Calculated properties

- vacancy-compensated La-doped HfO₂ (monoclinic, P21/c) with 6.25% La on cation sites and 1.56% vacancies on O sites, +1% biaxial strain relative to the polar phase's (111) plane, lowest-energy orientation for this phase, one Hf₃₀La₂O₆₃ SQS cell: r2SCAN+rVV10 (remark: not checked against measurements) shortest lattice parameter of the pseudocubic cell 4.950 Å, median of the three pseudocubic lattice parameters 5.106 Å, long-axis lattice parameter of the pseudocubic cell 5.300 Å
- vacancy-compensated Sc-doped Hf₀.₅Zr₀.₅O₂ (monoclinic, P21/c) with 12.5% Sc on cation sites and 3.12% vacancies on O sites, -2% biaxial strain relative to the polar phase's (001) plane, lowest-energy orientation for this phase, one Hf₁₄Zr₁₄Sc₄O₆₂ SQS cell: GGA-PBEsol (remark: not checked against measurements) shortest lattice parameter of the pseudocubic cell 4.937 Å, median of the three pseudocubic lattice parameters 5.105 Å, long-axis lattice parameter of the pseudocubic cell 5.365 Å
- Hf₀.₅Zr₀.₅O₂ with the antipolar Pbca structure, +1% biaxial strain relative to the polar phase's (111) plane, lowest-energy orientation for this phase, one Hf₁₆Zr₁₆O₆₄ SQS cell: GGA-PBEsol (remark: not checked against measurements) shortest lattice parameter of the pseudocubic cell 5.038 Å, median of the three pseudocubic lattice parameters 5.076 Å, long-axis lattice parameter of the pseudocubic cell 5.257 Å
- vacancy-compensated La-doped ZrO₂ (monoclinic, P21/c) with 6.25% La on cation sites and 1.56% vacancies on O sites, 0% biaxial strain relative to the polar phase's (111) plane, lowest-energy orientation for this phase, one Zr₃₀La₂O₆₃ SQS cell: r2SCAN+rVV10 (remark: not checked against measurements; the monoclinic phase is strongly distorted) shortest lattice parameter of the pseudocubic cell 4.974 Å, median of the three pseudocubic lattice parameters 5.112 Å, long-axis lattice parameter of the pseudocubic cell 5.316 Å
- centrosymmetric orthorhombic (Pbcn) HfO₂ with Sc dopants on 6.25% and Ta dopants on 6.25% of the metal sites, fully relaxed, single Hf₂₈Sc₂Ta₂O₆₄ SQS: DFT-LDA (remark: not checked against measurements) shortest lattice parameter of the pseudocubic cell 4.864 Å, median of the three pseudocubic lattice parameters 5.141 Å, long-axis lattice parameter of the pseudocubic cell 5.643 Å
- Ti-doped m-ZrO₂ (P21/c), 6.25 cat% Ti, -1% biaxial strain relative to the polar phase's (001) plane, lowest-energy orientation for this phase, one Zr₃₀Ti₂O₆₄ SQS cell: r2SCAN+rVV10 (remark: not checked against measurements) shortest lattice parameter of the pseudocubic cell 4.990 Å, median of the three pseudocubic lattice parameters 5.212 Å, long-axis lattice parameter of the pseudocubic cell 5.294 Å
- non-polar orthorhombic (Pbcn) HfO2 with Zr on 25% of the cation sites, with the dopants filling adjacent cation planes in turn, normal to the polar phase's b axis, Hf₂₄Zr₈O₆₄ supercell, cell shape and volume relaxed to zero stress: r²SCAN shortest lattice parameter of the pseudocubic cell 4.924 Å, median of the three pseudocubic lattice parameters 5.226 Å, long-axis lattice parameter of the pseudocubic cell 5.738 Å
- vacancy-compensated Sr-doped Hf₀.₅Zr₀.₅O₂ (monoclinic, P21/c) with 3.12% Sr on cation sites and 1.56% vacancies on O sites, -2% biaxial strain relative to the polar phase's (001) plane, lowest-energy orientation for this phase, one Zr₁₆Hf₁₅SrO₆₃ SQS cell: GGA-PBEsol (remark: not checked against measurements) shortest lattice parameter of the pseudocubic cell 4.939 Å, median of the three pseudocubic lattice parameters 5.148 Å, long-axis lattice parameter of the pseudocubic cell 5.370 Å
- m-Hf₀.₅Zr₀.₅O₂ (space group P21/c) with substitutional Y at 6.25% and Sc at 6.25% of cation sites plus charge-compensating vacancies at 3.12% of O sites, fully relaxed, single Hf₁₄Zr₁₄Y₂Sc₂O₆₂ SQS: r2SCAN+rVV10 (remark: not checked against measurements) shortest lattice parameter of the pseudocubic cell 5.163 Å, median of the three pseudocubic lattice parameters 5.187 Å, long-axis lattice parameter of the pseudocubic cell 5.320 Å
- antipolar orthorhombic Pbca ZrO₂ with a cerium cation fraction of 25%, fully relaxed, single Zr₂₄Ce₈O₆₄ SQS: GGA-PBEsol shortest lattice parameter of the pseudocubic cell 5.148 Å, median of the three pseudocubic lattice parameters 5.176 Å, long-axis lattice parameter of the pseudocubic cell 5.305 Å
- sub-stoichiometric tetragonal Hf₀.₂₅Zr₀.₇₅O₂ (P42/nmc) with 1.56% uncompensated vacancies on O sites, fully relaxed, single Zr₂₄Hf₈O₆₃ SQS: DFT-LDA (remark: not checked against measurements) shortest lattice parameter of the pseudocubic cell 5.022 Å, median of the three pseudocubic lattice parameters 5.022 Å, long-axis lattice parameter of the pseudocubic cell 5.106 Å
- monoclinic (P21/c) HfO2 with Sc on 3.12% of the cation sites and Ta on 3.12% of the cation sites, stress-free, one quasi-random Hf30ScTaO64 cell: r2SCAN+rVV10 (remark: not checked against measurements) shortest lattice parameter of the pseudocubic cell 5.085 Å, median of the three pseudocubic lattice parameters 5.178 Å, long-axis lattice parameter of the pseudocubic cell 5.256 Å